HSE06 hybrid DFT predicts that ZnSnSiO₅ in P2₁/m has a theoretical E_g^dir of 4.34 eV, a theoretical E_g (with SOC) of 4.20 eV, a ρ of 4.52 g/cc and an E_compound − E_competing phases of 70 meV/atom.
r²SCAN+rVV10 predicts that Hf6TlB8Bi3 in P-6m2 has a ρ of 12.22 g/cc, an E_compound − E_competing phases of 92 meV/atom, an atomization energy per atom of 6.29 eV per atom and a DOS(E_F) of 0.22 per eV per atom.
r2SCAN meta-GGA gives CmN in Fm-3m a ρ of 13.58 g/cc, an E_compound − E_competing phases of -272 meV/atom, an atomization energy per atom of 5.86 eV per atom and a DOS(E_F) of 0.10 per eV per atom.
r2SCAN meta-GGA predicts that a V₄SiC₃(10-12) slab in P6₃/mmc has a surface energy of 1.9 J/m².